DFT results

When a phosphorus-for-silicon substitution adjacent to a sulfur-for-oxygen substitution in alpha-quartz silicon dioxide (P3_221) (charge 0, spin 1/2, about C1 symmetry, nucleus: O with 1 P at 1.59 Å and 1 Si at 1.63 Å, 1.59 Å from the atom with the most spin) is calculated with hybrid DFT (HSE06) (remark: this charge is never the stable one), the net p spin on the atom (in its PAW sphere) is 0.005 electrons.
When a surface Ti atom (bonded to H and 8 Si, and to Se of the adsorbate; level with the adsorbate-free surface's top heavy atom) beside reacted H2Se (split into HSe (on Si and Ti) and H (on Si and Ti)) on bare C54-TiSi2(001) (coverage 0.64 per nm²) is calculated with r2SCAN ΔSCF on r2SCAN+rVV10 geometries (remark: its lab check passed, but had no case like this; the thin slab distorts; the surface is metastable, as it has a lower form; its calibration, in a metal, may not carry over; other products may be lower), the core-level Ti 2p3/2 binding energy (from the Fermi level, calibrated to one measured line) is 453.98 eV.
We ran HSE06 ΔSCF on r2SCAN geometries on an aluminum-for-magnesium substitution adjacent to a boron-for-magnesium substitution in magnesia (MgO) (charge +2, atom: Al with 6 O at 1.92 to 2.05 Å, part of the defect) (remark: such values missed their lab check, which had only other elements) and found that its core-level Al 2p binding-energy shift (relative to Al on Mg's site at charge +1) is 0.06 eV.
We ran LAK on r2SCAN geometries on an O atom (bonded to 2 In and 2 Ga at 1.98 to 2.54 Å) in amorphous indium gallium oxide with an atomic In:Ga ratio of 1:1 (defect-free, melt-quenched sample 5) (remark: such values missed their lab check; a learned potential made the glass) and found that its quadrupole coupling C_Q of ¹⁷O is 2.45 MHz.
When the band of the antisymmetric C-H stretch of CH3 bonded to Al (2 modes per cell) at the reacting site after the step SiMe3* → SiMe2* + Me* (earlier: SiMe3(NMe2) dissociates at its bond to NMe2) on bare Al(111) (1.1 nm² cell) is calculated with r2SCAN+rVV10 (remark: not checked against measurements; the product may have lower forms), the infrared intensity (per cell, field normal to the surface) is 1.2 km/mol.
When Cu on In's site with added H near the interface of amorphous HfO2 on amorphous In2O3 (3.2 Å into the amorphous In2O3 from interface 1) is calculated with hybrid DFT (HSE06) (remark: one site in one model; a metastable level; the glass itself may hold the carrier; its depth differs with its charge; not checked against measurements), the transition level above valence band of amorphous In2O3 (+1/0) is 1.23 eV.
When an N atom (bonded to 2 C and Hf, and to Ga of the surface; N-C 1.47 to 1.48 Å, N-Hf 2.51 Å, N-surface Ga 1.94 Å; one of 2 alike) of intact adsorbed HfCp(NMe2)3 on bare (010)-oriented β-Ga2O3 surface (0.73 nm⁻² coverage) is calculated with r2SCAN+rVV10 (remark: the surface is metastable, as it has a lower form; partly dissociated, with a bond stretched by over 18%; a bond of the surface opens), the height above the adsorbate-free surface's top heavy atom is 1.9 Å.
When the transition state of the gas-phase ligand metathesis of WOF4 with Ga(CH3)3 yielding WO(CH3)F3 and Ga(CH3)2F (singlet pathway) is calculated with ωB97X-D3(BJ), the Ga-F distance (forming bond) is 1.82 Å and the Ga-F Mayer bond order (forming bond) is 0.75.
We ran r2SCAN+rVV10 on the isolated Cu adatom on Au(111) at an A step (square microfacet) and found that its distance to the nearest Au atom (at the step's foot) is 2.51 Å, its Bader charge (at the step's foot) is 0.35 e and its magnitude of its Hirshfeld spin moment (at the step's foot) is 0.00 μB.
When a (0001)-cut slab of B4 (wurtzite, P63mc) GaN with 6 cationic layers and vacuum on both sides (2×2 periodicity, ion pairs adsorbed at 2 per 35 Å², NH2⁻ on the positive side and H⁺ on the negative side) is calculated with r2SCAN+rVV10 (remark: not checked against measurements), the change from the bulk in the spacing between cation layers 1 and 2 (counted from the polarization's positive face) is -0.5 %, the change from the bulk in the spacing between cation layers 2 and 3 (counted from the polarization's positive face) is -0.3 %, the change from the bulk in the spacing between cation layers 3 and 4 (counted from the polarization's positive face) is -0.6 %, the change from the bulk in the spacing between cation layers 4 and 5 (counted from the polarization's positive face) is -0.6 % and the change from the bulk in the spacing between cation layers 5 and 6 (counted from the polarization's positive face) is -0.4 %.
We ran HSE06 ΔSCF on r2SCAN+rVV10 geometries on a Si atom (bonded to N and 3 C; Si-N 1.75 Å, Si-C 1.86 to 1.88 Å) of intact adsorbed SiMe3(NHSiMe3) on clean m-HfO2(001) (0.95 nm⁻² coverage) (remark: its lab check passed, but had no case like this; the surface is metastable, as it has a lower form; at best metastable, as a reacted form is lower; a bond of the surface opens) and found that its core-level Si 2p3/2 binding energy (from the vacuum level of the adsorbate-free surface, calibrated to one measured line) is 105.84 eV.
We ran HISS on the O interstitial near the interfaces of a HfO2/SiO2/Si(001) gate stack (0.1 Å into the amorphous SiO2 from interface 2, the first interface of SiO2 with HfO2, bonded to 1 Hf + 1 O + 1 Si at charge 0, bonded to 1 Hf + 1 Si at charge -2) (remark: one site in one model; one charge is only metastable; the defect moves or rebonds away from this site; its depth differs with its charge; the same calculation in HSE06 missed its lab check) and found that its transition level above valence band of Si (0/-2) is -1.31 eV and its transition level above valence band of Si (-1/-2) is -2.30 eV.
We ran harmonic transition-state theory on r2SCAN+rVV10//rev-vdW-DF2 on the reaction Ru(acac)2(CO)2* → Ru(acac)2(CO)* + CO* on Al-terminated RuAl(100) precovered with 1.9 CH3CH(CH2)CH3 per nm² (1.61 nm² cell, acac: acetylacetonate) (remark: the same calculation in rev-vdW-DF2 missed its lab check on clean surfaces' barriers; may be too fast, as any rise to the separated fragments isn't counted) and found that its log10 of the forward rate constant in s⁻¹ (200 °C) is 2.5, its log10 of the forward rate constant in s⁻¹ (300 °C) is 4.1, its log10 of the forward rate constant in s⁻¹ (400 °C) is 5.2 and its log10 of the reaction probability per collision from the gas (300 °C, if the layer doesn't block it) is 0.0.
We ran r2SCAN+rVV10 on one S atom on free-standing monolayer h-BN with a Stone-Wales defect (the relaxed defect's two sides differ, and one is called the upper, where it lands from above) (remark: the atom heals the defect) and found that its harmonic wavenumber of the guest with the sheet held still (highest mode) is 450 cm-1, its harmonic wavenumber of the guest with the sheet held still (2nd highest mode) is 351 cm-1 and its harmonic wavenumber of the guest with the sheet held still (3rd highest mode) is 205 cm-1.
We ran optB88-vdW//rev-vdW-DF2 on the reaction Cu(hfac)2* → Cu(hfac)* + hfac* on Al/Cu-terminated θ-CuAl2(101) (hfac: hexafluoroacetylacetonate) (remark: this method puts whole depositions too far uphill; a bond is so stretched that an adsorbate may be little more than its pieces; the surface itself rearranges) and found that its reaction energy (each species adsorbed separately) is -1.48 eV.
We ran HSE06 on r2SCAN geometries on an In atom (bonded to 4 O; 3.63 Å from the defect) at an O vacancy (charge +2; the missing O was bonded to 1 In, 1 Ga and 2 Zn; nearest metals Zn at 2.6 Å, In at 2.6 Å, Ga at 2.7 Å, Zn at 2.8 Å and Ga at 3.2 Å) in In-Ga-Zn oxide (amorphous, 1:1:4 metal atomic ratio) (remark: such values missed their lab check, which had only other elements; a learned potential made the glass) and found that its quadrupole coupling C_Q of ¹¹⁵In is 251 MHz.
When an In atom (bonded to 5 O at 2.11 to 2.21 Å) in In-Ga-Zn oxide (amorphous, 3:2:1 metal atomic ratio) (defect-free, melt-quenched sample 6) is calculated with LAK on r2SCAN geometries (remark: such values missed their lab check, which had only other elements; a learned potential made the glass; the sign means little, as η is near 1), the quadrupole coupling C_Q of ¹¹⁵In is -143 MHz.
We ran DD-PBE0 on HSE06 geometries on a fluorine-for-oxygen substitution adjacent to a germanium-for-zirconium substitution in monoclinic zirconium oxide (P2_1/c) (charge state 0, total spin 1/2, O site with CN = 3 (avg. O–Zr 2.09 Å), point group ≈ C1) (remark: this charge is never the stable one) and found that its net spin on all the F atoms is 0.04 electrons, its net spin on all the Ge atoms is 0.47 electrons, its net spin on all the O atoms is 0.44 electrons and its net spin on all the Zr atoms is 0.05 electrons.
We ran r2SCAN+rVV10//rev-vdW-DF2 on SiHCl3 adsorbed on Ni-terminated δ-Ni2Si(100) (axes b < a < c) precovered with 22.9 Ni per nm² (cell cross-section 1.05 nm^2) (remark: the same calculation in rev-vdW-DF2 missed its lab check on clean surfaces; may include the slab's own magnetism; an adsorbed state may be short-lived; it may split as it lands; it binds differently on the clean surface) and found that its change in adsorption energy from the clean surface (positive if weaker) is 0.68 eV.
When a tantalum interstitial in corundum (aluminium oxide) (spin magnetic moments of 1 and 2 μB in charge states 0 and -1, respectively, metastable in charge state 0) is calculated with HISS (remark: one charge is never the lowest (negative U); the spin is unsure; from an extrapolated curve; such values missed their lab check), the relaxation energy (charge -1, from the geometry of charge 0) is 2.64 eV.
We ran harmonic transition-state theory on optB88-vdW//rev-vdW-DF2 on the reaction CH3C(O)2CHC(CH3)O* → acac* + O* on Pt(111) (acac: acetylacetonate) (remark: the same calculation in rev-vdW-DF2 missed its lab check on barriers) and found that its log10 of the forward rate constant in s⁻¹ (200 °C) is 6.4, its log10 of the forward rate constant in s⁻¹ (300 °C) is 7.6, its log10 of the forward rate constant in s⁻¹ (400 °C) is 8.5 and its log10 of the backward rate constant in s⁻¹ (300 °C, per site at unit coverages) is 5.2.
We ran DFT (r2SCAN) on diffusion of the pair of substitutional Zr and a vacancy on Si sites along the (114)[1-10] symmetric tilt grain boundary in C11b WSi2 (remark: not checked against measurements) and found that its migration barrier (along [1-10]) is 3.90 eV, its migration barrier (along [22-1]) is 5.89 eV and its migration barrier in the easiest direction minus the bulk's is 2.14 eV.
When the reaction Ni(iPr-amd)2* → Ni(CH3CH(CH3)NC(CH3)NC(CH3)CH3)(iPr-amd)* + H* on Al/Ni-terminated NiAl(110) precovered with 3.0 C2H5 per nm² (1.64 nm² cell, iPr-amd: N,N'-diisopropylacetamidinate) is calculated with rev-vdW-DF2, the C-H distance in the transition state (breaking bond) is 1.86 Å, the magnitude of the transition state's imaginary frequency (rigid slab) is 280 cm-1, the net Bader charge on the adsorbate in the transition state is 0.15 e and the zero-point correction to the forward barrier is -0.18 eV.
When an ordered monolayer of the phosphonic acid C2H7O3P (R-PO(OH)2 → RPO3H* + ½ H2, R = ethyl) on adsorbate-free Rh(111) surface (coverage 4.02 molecules nm⁻², 1 per surface cell) is calculated with optB88-vdW on rev-vdW-DF2 geometries (remark: this kind of calculation missed its lab check; such changes were mostly too negative; noisy by about 0.05 eV), the change in work function on coating is -1.57 eV.
We ran harmonic transition-state theory on RPBE//rev-vdW-DF2 on CH4(a) → CH3(a) + H(a) on the Al-terminated (10-11) face of Ni2Al3 and found that its log10 of the forward rate constant in s⁻¹ (200 °C) is -1.7, its log10 of the forward rate constant in s⁻¹ (300 °C) is 0.3, its log10 of the forward rate constant in s⁻¹ (400 °C) is 1.7, its log10 of the backward rate constant in s⁻¹ (300 °C, per site at unit coverages) is -1.0 and its log10 of the reaction probability per collision from the gas (300 °C) is -12.5.
We ran RPBE on ruthenium solute at the Σ5 (210)[001] coincidence-site-lattice symmetric tilt boundary in bcc tungsten (0.90 nm² per solute atom) (remark: only its sign in r2SCAN was checked against measurements) and found that its Rice-Wang change in the work of separation per solute atom (negative if embrittling) (solute left where the cleavage finds it) is -0.32 eV.
When Be migration by the interstitial mechanism in Ta4N3 (I4/mmm) (vacancy-ordered rock-salt structure) is calculated with PBEsol on r2SCAN geometries (remark: not checked against measurements; a lower path may be missing), the migration barrier (within the (001) plane) is 4.47 eV, the upper bound on the migration barrier (in all three dimensions) is 4.84 eV and the solution energy at the highest saddle (against bulk Be) is 5.81 eV.
We ran harmonic transition-state theory on rev-vdW-DF2 on the reaction Ru(dmbd)(CO)3* → Ru(dmbd)(CO)2* + CO* on Ru(10-15) precovered with 1.2 dmbd per nm² (1.69 nm² cell, dmbd: 2,3-dimethylbutadiene) (remark: this method missed its lab check on clean surfaces' barriers; an adsorbed state may be short-lived; only an estimate, as no saddle converged; may be too fast, as any rise to the separated fragments isn't counted) and found that its log10 of the forward rate constant in s⁻¹ (200 °C) is 7.9, its log10 of the forward rate constant in s⁻¹ (300 °C) is 8.6 and its log10 of the forward rate constant in s⁻¹ (400 °C) is 9.0.
When a nickel-for-lanthanum substitution in A-lanthanum(III) oxide (spin magnetic moments of 2 and 1 μB in charge states -1 and -2, respectively, metastable in charge state -1) is calculated with DFT (r2SCAN) (remark: it has rearranged away from the named sites; the host also self-traps holes; such energies were too low in their lab check), the vertical emission energy if radiative (hole capture at charge -2) is 1.46 eV and the vertical photoionization energy (hole release from charge -1) is 3.58 eV.
When the reaction Si-O + HBr → Si-Br + H-O of one molecule with one Si-O bond in amorphous SiOCN with 11 at.% H (Si40O40N18C10H14 model) (for one 1.63 Å Si–O bond chosen for its low-energy transition state, attacked Si coordinated by 4 O, leaving O by 2 Si, Si–O–Si angle 156°) is calculated with rev-vdW-DF2 on r2SCAN+rVV10 geometries (remark: barely checked against measurements; the glass is a bond-switching model; probably about 0.2 eV too low, to judge by coupled cluster on molecules), the transition-state energy (relative to the free gas and the empty glass) is 0.44 eV and the activation barrier (from the molecule's lowest state beside the bond) is 1.04 eV.
When the reaction Si-H* + Al(NMe2)3 → Si-Al(NMe2)2* + HNMe2 (ligand exchange on a hydrogen-ended surface) on 2×1-reconstructed Si(100) surface with each dimer atom capped by a single hydrogen atom (slab area 1.18 nm² per cell) is calculated with r2SCAN+rVV10, the length of the new Al-Si bond in the product is 2.44 Å.
We ran DFT (r2SCAN) on a Ga atom (with a share of the trapped electrons; neighbours O at 1.90, 1.92 and 1.92 Å; nearest metal Ga at 2.60 Å; 2.77 Å from the defect) at an O vacancy holding one H (charge -1; as H on metal; the missing O was bonded to 1 In and 2 Ga; nearest metals Ga at 1.8 Å, Ga at 2.0 Å, In at 2.4 Å, Ga at 2.8 Å and In at 3.1 Å) in amorphous indium gallium oxide with an atomic In:Ga ratio of 2:1 (remark: not checked against measurements; a learned potential made the glass; it may ionize in a larger cell; metals trap two of the electrons, and in HSE06 such forms are almost never as stable as charge +1; without the cell's charged background, about 0.2 eV higher per unit of positive charge; with the core hole its sign may differ) and found that its initial-state Ga 1s binding-energy shift (relative to its element's mean in the defect-free film) is -0.01 eV and its initial-state Ga 1s binding-energy shift (relative to the same atom without the defect) is -0.04 eV.